Simulation summary

PBEsol+DMFT gives BaNbP2O8 [C2/m, No. 12] a calculated bandgap energy of 0.52 eV.
TASK predicts that LaSb2 [P2_1/c, No. 14] has a calculated bandgap energy of 0.00 eV. Measurements on LaSb2 (Cmce) find a band gap of 0 eV (a metal, no gap).
r2SCAN gives BaSc2ZnSe5 [I4/mcm, No. 140] a calculated bandgap energy of 0.31 eV.
MVS predicts that ordered Ge0.25Si0.75 [P-4m2, No. 115] (under 2 GPa) has a calculated bandgap energy of 0.71 eV.
r2SCAN predicts that Ti8FeRuPd2 [I4/mmm, No. 139] has a calculated bandgap energy of 0.00 eV.
PBEsol predicts that Zn3SSe2 [I-4m2, No. 119] (under biaxial strain of +2.4% in the (001) plane, other dimensions fixed) has a calculated bandgap energy of 1.26 eV.
HSE03+SOC predicts that HfTiCSb [P-6m2, No. 187] (constrained to the HfZrCSb lattice) has a calculated bandgap energy of 0.00 eV.
LDA gives CaO2 [C2/c] a calculated bandgap energy of 3.11 eV.
QSGW predicts that AlN [F-43m, No. 216] (uniaxial ε_[111] = +1.5%, ε⊥ = 0) has a calculated bandgap energy of 5.68 eV. In experiments on unstrained AlN (zincblende, F-43m), the band gap is 5.4 eV (0 K).
GW (G₀W₀@HSE06) gives Bi4AsPSe3S [Cm, No. 8] (remark: doubtful: the step to a band edge, which was taken from another method's bands, may not hold here) a calculated bandgap energy of 0.67 eV.
HSE06 gives BaSeBr [Immm, No. 71] (-3% [010] uniaxial strain) a calculated bandgap energy of 2.45 eV.
r2SCAN+D3(BJ) predicts that wurtzite ZnSe has a calculated bandgap energy of 1.92 eV. Experiment gives it a band gap of 2.8 eV (wurtzite).
r2SCAN predicts that Hf2FePd9 [P-3m1, No. 164] (remark: not the ground state) has a calculated bandgap energy of 0.00 eV.
HSE06 predicts that AgCu2SbTe4 [I-42m, No. 121] (remark: doubtful) has a calculated bandgap energy of 0.30 eV.
HSE12s+SOC gives Cs2RbPF6 [Fm-3m, No. 225] (constrained to the Cs2RbAsF6 lattice) a calculated bandgap energy of 5.18 eV.
DD-r2SCANH+SOC predicts that ordered CsZnAs0.25P0.75 [Imm2, No. 44] has a calculated bandgap energy of 1.27 eV.